Calculated properties

GGA-PBEsol predicts that NbH (niobium monohydride) (space group No. 139) (under biaxial strain of +1.5% in the (001) plane, other dimensions fixed) (remark: without LO-TO splitting) has a top optical phonon of 1683 cm-1.
LDA (VWN) predicts that Ru2CuNi (space group No. 47) ((001)-plane biaxial strain: +1.5%) has a calculated band gap of 0.00 eV.